Simulation summary

crystal & system & theory & result \\
\hline
pyrite-type palladium diantimonide(001) slab & d_slab = 13.1 Å & DFT-PBE & N(E) within ~0.2 eV of EF 0.344 states/eV per atom \\
R-niobia & Ru_Nb, 12.5% Ru doping & vdW-DF-cx & total spin moment per cell 2.999 μ_B; largest atomic spin magnetic moment 1.633 μ_B \\